A (0001) slab of Au3Mn (thickness ~9 Å, Pd replacing the outermost Au atoms) was studied in HSE, where its magnetic moment per atom equals 1.2 μB/atom. Within HSE, cubic B12Np (Fm-3m) is found to have a density of states within about 0.4 eV of the Fermi energy of 0.096 states/eV per atom, a spin polarisation near the Fermi level of -9.23 % and a maximum atom-resolved spin moment of 2.953 Bohr magnetons. Within BEEF-vdW, tetragonal F4Tl2V (I4/mmm) is found to have a density of states within about 0.4 eV of the Fermi energy of 0.439 states/eV per atom, a spin polarisation near the Fermi level of 74.29 % and a maximum atom-resolved spin moment of 2.495 Bohr magnetons. Within PET-OMAD-S (machine-learned potential), a neutral missing titanium atom in trigonal PtTe4Ti (P-3m1) (24-atom cell, chemical potentials of the pure elements) (remark: doubtful: it includes the strain energy of another functional's geometry) is found to have a defect formation enthalpy ΔHf of 3.2 eV.